{"compound": "SiSn", "space_group": "No. 186", "method": "LDA", "remark": "doubtful: it includes the strain energy of another functional's geometry", "E_f [eV per atom]": 0.16}
{"compound": "CdMgZnO3", "space_group": "No. 8", "method": "RPBE", "enthalpy of mixing ΔH_mix from the Cm end members CdZn2O3 and CdMg2O3 [meV per atom]": -4.212}